DFT results

| Formula | Symmetry | Case | Functional | Result |
|---|---|---|---|---|
| InPb2Bi | I4/mmm | (112) surface | r2SCAN meta-GGA | WF 3.9 eV |
| In2Ta3Se6 | P-6m2 | - | rev-vdW-DF2 | E_f -0.7 eV/atom |
| MgNiMnF6 | P-42_1m | - | r²SCAN+U | shear elastic modulus 41 GPa; modulus of elasticity 109 GPa |
| Li2Ti3Pd2AuAl3 | Imm2 | - | B3LYP | optical dielectric constant 22.36; wavenumber of the lowest optical phonon at the Γ point 94 1/cm; ω_max(Γ) with LO–TO splitting 433 1/cm |